Calculated properties

| Compound | Case | Functional | Remark | Result |
|---|---|---|---|---|
| hexagonal SiC (4H, P6₃mc) with 3.0×10²¹ O atoms/cm³ occupying 6.25% of the Si positions | periodically repeated neutral dopants, k site coordinated by 4 C, r2SCAN lattice constants of the pristine host, site symmetry m, no SOC | r2SCAN | not checked against measurements; the structure may be peculiar to so small a cell; another form is close in energy, and other methods may prefer it | shift on doping of the fourth-lowest level into which the conduction band edge splits 0.726 eV; spectral weight of the fourth-lowest level into which the conduction band edge splits 10 % |
| hexagonal SiC (4H, P6₃mc) with 3.0×10²¹ Cd atoms/cm³ occupying 6.25% of the Si positions | periodically repeated neutral dopants, h site coordinated by 4 C, r2SCAN lattice constants of the pristine host, site symmetry 3m, no SOC | LAK on r2SCAN geometries | not checked against measurements; another form is close in energy, and other methods may prefer it; the conduction band edge is ill-defined | shift on doping of the fourth-lowest level into which the conduction band edge splits (minority spin) 0.732 eV; spectral weight of the fourth-lowest level into which the conduction band edge splits (minority spin) 9 % |
| InAlP<sub>2</sub> (space group P-4m2) with 12.5% of the Al atoms replaced by C (1.4×10²¹ cm⁻³) | ordered alloy, neutral dopant supercell, cell not relaxed after doping (undoped r2SCAN lattice), m site, no spin-orbit | LAK on r2SCAN geometries | not checked against measurements; another form is close in energy, and other methods may prefer it | shift on doping of the fourth-lowest level into which the conduction band edge splits (minority spin) 0.426 eV; spectral weight of the fourth-lowest level into which the conduction band edge splits (minority spin) 14 % |